Simulation summary

| Crystal | System | Method | Remark | Shortest Fe-Ti distance from the solute [Å] | Shortest Fe-Mo distance from the solute [Å] | net Bader charge of the Fe solute [e] | Hirshfeld magnetic moment of the Fe solute [μB] | Voronoi volume of the Fe solute [Å^3] |
|---|---|---|---|---|---|---|---|---|
| Fe at the coincidence interface of Mo(001) with TiN(001) | most stable site, one solute atom per 0.79 nm², matched at 8:9 surface cells, rotated by 45°, TiN strained by -0.7% and -0.7% | r²SCAN | an idealized interface, with no sites tried inside the TiN | 2.37 | 2.58 | -0.57 | 2.04 | 14.3 |